Formula & System & Functional & Remark & Result \\
\hline
OH-covered a-SiO$_{2}$ with 4.1 OH nm⁻² & reaction O-H* + SiHMe(OEt)2 → O-SiHMe(OEt)* + EtOH (first ligand exchange), 1.45 nm² cell & ωB97M-V//r2SCAN+rVV10 & not checked against measurements; one patch of a glass that a learned potential made & adsorption energy of the reactant before it reacts (negative values mean binding) -1.30 eV; reaction energy with both reactants and products at infinite separation -0.73 eV; overall reaction energy at the best site found, separated reactants to separated products -0.89 eV; energy of the adsorbed products relative to the separated reactants, before desorption -1.28 eV; energy of desorption of the gaseous product 0.55 eV \\
Si(001)-2x1:H & reaction GeCl4(g) + H* → GeCl3* + HCl(g) (exchange with a surface group; the two bonds swap partners) at a surface Si atom, 2.36 nm² cell & RPBE//r2SCAN+rVV10 & not checked against measurements & adsorption energy of the reactant before it reacts (negative values mean binding) 0.33 eV; reaction energy with both reactants and products at infinite separation 0.21 eV; energy of the adsorbed products relative to the separated reactants, before desorption 0.39 eV; energy of desorption of the gaseous product -0.19 eV \\
clean Si(001)-2×1 & reaction Ge2H6(g) → Ge2H5* + H* (dissociative adsorption; Ge2H5 goes to the Ge atom and H to the Si atom) at the two atoms of one dimer (bare Si and bare Ge), 2.36 nm² cell & r2SCAN+rVV10 & not checked against measurements & adsorption energy of the reactant before it reacts (negative values mean binding) -0.77 eV; energy change on going from the separated reactants to the product -2.47 eV \\
mono-Cl-terminated Ge(100)-(2×1) (one Cl bonded to each dimer atom) & etch step (*Ge)2GeCl2 + Cl(g) → (*Ge)GeCl3 + *Ge• (Cl• breaking the Ge-Ge back bond; once the site has reacted with 1 Cl2), 1.28 nm² cell & r2SCAN+rVV10 & not checked against measurements; includes the strain of a crowded layer; without the halogen atom's spin-orbit coupling & ΔE$_{ads}$ before reaction (negative if bound) -0.35 eV \\